compound	space group	experiment	theory	result
beta-lead fluoride	-	zone-centre LO phonon = 338 cm⁻¹ (fluorite, 298 K)	r2SCAN0	frequency of the highest optical mode at Γ with LO–TO splitting 337 cm⁻¹; longitudinal-optical (LO) phonon frequency at the Brillouin zone center 337 cm⁻¹
Sn₃MgCs₂Se₈	P2₁2₁2₁, orthorhombic	-	vdW-DF3-opt2	ΔE_f -0.74 eV per atom